- Y10Si3Sb3 in P-62m: r2SCAN modulus of rigidity (G) 48.6 GPa, Young modulus 119 GPa, Poisson's ratio ν 0.23, ρ 5.30 g cm⁻³, bulk modulus −V(∂P/∂V) 71.9 GPa, Ranganathan–Ostoja-Starzewski anisotropy index 0.06
- Pt2RhNi in P4/mmm: r2SCAN density of electronic states at ε_F 1.17 per eV per atom
- C14H11ClN2OS in P-1: r²SCAN+rVV10 average net Bader charge per C atom 0.17 e, average net Bader charge per H atom 0.15 e, average net Bader charge per O atom -1.21 e, average net Bader charge per N atom -1.32 e, average net Bader charge per S atom -0.02 e, average net Bader charge per Cl atom -0.23 e
- Pt4Y3Si4 in Immm: r2SCAN CIELAB lightness 75, a* 0.00, CIE b* 5, metric chroma C*_ab 5
- In8PdCa2 in P4/mmm: r2SCAN average volume of calcium atoms by Bader partitioning 14.3 Å^3, average volume of palladium atoms by Bader partitioning 21.9 Å^3, average volume of indium atoms by Bader partitioning 27.3 Å^3
- C4H5O2N3 in P2_1: HSE06 calculated band gap 4.74 eV
- Bi3Ba6As in P2_1/c: r²SCAN+rVV10 shifted to the HSE06 gap index of refraction along b at a wavelength of 589 nm 3.68, refractive index nearly perpendicular to (100) at a wavelength of 589 nm 3.67, n at 589 nm along the indicatrix axis 5° from the crystallographic c axis 3.90
- Al4AuCu15 in P4/mmm: r2SCAN CIELAB lightness 84, a* 14, CIE b* 15, metric chroma C*_ab 20
- C3H7N3O3S in P2_1/c: HSE06 calculated band gap 6.41 eV
- VNi3Se2S2 in Cmm2: r2SCAN magnetic ordering (Curie) temperature 233 K, T_ord (mean field) 440 K, Weiss temperature 440 K, total magnon bandwidth W_mag 444 meV
- Pd2La2O5 in P4_2/m: r2SCAN V_zz(La) -6.98 ×10²¹ V/m², quadrupole asymmetry parameter for lanthanum 0.81, absolute value of eQV_zz/h at the lanthanum nucleus 34.8 MHz, highest nuclear quadrupole resonance frequency of lanthanum 6.93 MHz
- mu-Nb6Fe7 in R-3m: r2SCAN modulus of rigidity (G) 90.8 GPa, Young modulus 232 GPa, Poisson's ratio ν 0.28, ρ 8.37 g cm⁻³, bulk modulus −V(∂P/∂V) 175 GPa, Ranganathan–Ostoja-Starzewski anisotropy index 0.12
- AlBiO3 in I4/mcm: r2SCAN nearest-neighbour Al–O distance 1.90 Å, nearest-neighbour Bi–O distance 2.44 Å
- Fr2RbBiBr6 in P21/c: r²SCAN+rVV10 nearest-neighbour Bi–Br distance 2.86 Å, nearest-neighbour Rb–Br distance 3.28 Å, nearest-neighbour Fr–Br distance 3.66 Å
- La5CaSe6 in C2/m: r²SCAN+rVV10 heat of formation -2.26 eV/atom
- Au2Sr2Ba5 in P-3m1: r2SCAN Ba 5d contribution to N(E_F) in states per eV per Ba atom 1.12, Sr 4d contribution to N(E_F) in states per eV per Sr atom 0.65, Au 5d contribution to N(E_F) in states per eV per Au atom 0.019
- MnTeO4 in P2_1/c: r²SCAN + spin-orbit coupling magneto-crystalline anisotropy energy density K_MCA 0.40 MJ/m³, magnetocrystalline anisotropy (MCA) 0.18 meV per magnetic atom
- Rb4CuAuAs2 in C2/m: HSE06 calculated band gap 1.73 eV
- NiTmC2 in Amm2: r2SCAN Tm 5d contribution to N(E_F) in states per eV per Tm atom 0.34, Ni 3d contribution to N(E_F) in states per eV per Ni atom 0.27, C 2p contribution to N(E_F) in states per eV per C atom 0.13
- MgY3N in Pm-3m: r2SCAN ε_2^inter(3 eV) 13, ε_2^inter(5 eV) 4.2
- InRu4Nb3 in R-3m: r2SCAN V/N 15.9 Å³/atom
- VZnAs2O7 in P2_1/c: r²SCAN+U V/N 12.9 Å³/atom
- Li6HfZr2N6 in P-31m: r²SCAN shifted to the HSE06 gap photon energy at which the direct absorption coefficient reaches 1 μm⁻¹ 3.58 eV, calculated optical absorption onset relative to E_g 0.77 eV, photon energy at which the direct absorption coefficient reaches 10 μm⁻¹ 3.69 eV, absorption coefficient at 589 nm from direct transitions 0.00 per μm, photovoltaic efficiency limit of a 0.5 μm film from direct optical transitions 0.7 %
- PaK2SbO6 in P4/mmm: r2SCAN V_zz(K) -1.43 ×10²¹ V/m², quadrupole asymmetry parameter for potassium 0.77, absolute value of eQV_zz/h at the potassium nucleus 2.08 MHz, highest nuclear quadrupole resonance frequency of potassium 1.14 MHz, V_zz(Pa) -15.0 ×10²¹ V/m², quadrupole asymmetry parameter for protactinium 0.00